First-principles data

BaSr5SSe3Te2 (Cm)
functional: vdW-DF-C09
directional harmonic mean hole mass ⟨1/mh*⟩⁻¹: 0.423 m_0

K₃SH (Pm3̄m, No. 221)
functional: GGA-PBEsol
directional harmonic mean hole mass ⟨1/mh*⟩⁻¹: 1.210 m_0
G_VRH: 13.98 GPa
Young's modulus E in the Hill approximation: 33.68 GPa
C11: 47.82 GPa
C12: 4.61 GPa

LaTlSe2 (P63/mmc)
functional: r2SCAN meta-GGA
directional harmonic mean hole mass ⟨1/mh*⟩⁻¹: 0.381 m_0

cuprous phosphate (P3̄m1, No. 164)
functional: rVV10
remark: doubtful
directional harmonic mean hole mass ⟨1/mh*⟩⁻¹: 2.621 m_0

Cu2CdSiS2Te2 (C2)
functional: GGA-PBEsol
directional harmonic mean hole mass ⟨1/mh*⟩⁻¹: 0.217 m_0
G_VRH: 26.09 GPa
Young's modulus E in the Hill approximation: 69.46 GPa
Hill-averaged Poisson ratio: 0.331
vL (polycrystal): 4.380 km/s

Hg₂AgBS₄ (Pmn2₁, No. 31)
functional: GGA-PBEsol
directional harmonic mean hole mass ⟨1/mh*⟩⁻¹: 0.358 m_0
G_VRH: 22.82 GPa
Young's modulus E in the Hill approximation: 61.88 GPa
Hill-averaged Poisson ratio: 0.356
vL (polycrystal): 3.912 km/s
aggregate shear-wave velocity VS: 1.850 km/s

LaLi₂KP₂ (P3̄m1, No. 164)
functional: MGGAC
directional harmonic mean hole mass ⟨1/mh*⟩⁻¹: 0.526 m_0

Lu₂YK₃Te₆ (C2/m, No. 12)
functional: r²SCAN-L
directional harmonic mean hole mass ⟨1/mh*⟩⁻¹: 0.370 m_0
ΔH_mix relative to KLuTe₂ (R3̄m) and KYTe₂ (R3̄m): 0.371 meV/atom

TiLa₂SrO₆ (R3̄, No. 148)
functional: r²SCAN+rVV10
directional harmonic mean hole mass ⟨1/mh*⟩⁻¹: 1.554 m_0

CdMgSi₂As₄ (I4̄, No. 82)
functional: rev-vdW-DF2
directional harmonic mean hole mass ⟨1/mh*⟩⁻¹: 0.200 m_0

LaNaSeTe (R-3m)
functional: r2SCAN meta-GGA
directional harmonic mean hole mass ⟨1/mh*⟩⁻¹: 1.411 m_0

W₂TiO₈ (P3̄m1, No. 164)
functional: N12
directional harmonic mean hole mass ⟨1/mh*⟩⁻¹: 4.010 m_0

ZnMgNa₂As₂ (P4̄m2, No. 115)
functional: r2SCAN meta-GGA
directional harmonic mean hole mass ⟨1/mh*⟩⁻¹: 0.195 m_0

Sn₃MgO₄ (Amm2, No. 38)
functional: DFT-LDA
directional harmonic mean hole mass ⟨1/mh*⟩⁻¹: 0.824 m_0

Na₄Br₃I (I4̄2m, No. 121)
functional: r²SCAN+D3(BJ)-ATM
remark: doubtful
directional harmonic mean hole mass ⟨1/mh*⟩⁻¹: 2.997 m_0

SnPb₂S₂Se (P3m1, No. 156)
functional: optPBE-vdW
directional harmonic mean hole mass ⟨1/mh*⟩⁻¹: 0.128 m_0
G_VRH: 24.14 GPa
Young's modulus E in the Hill approximation: 61.04 GPa
C11: 81.79 GPa
C12: 25.65 GPa